DFT results

r²SCAN gives CdHg6Te7 (space group #8) a lattice constant a of 15.42 Å, a lattice constant b of 4.655 Å and a lattice constant c of 13.91 Å. r²SCAN+D3(BJ) predicts that the point defect N_{S} (site 1 of 3) in NbS3Se5W3 (space group #156) (substituted fraction x = 1/9) has a lattice constant a of 3.280 Å, a lattice constant c of 25.37 Å, a mean distance from the doped site to its 3 nearest neighbours of 2.012 Å and a change in volume per atom of -0.748 %.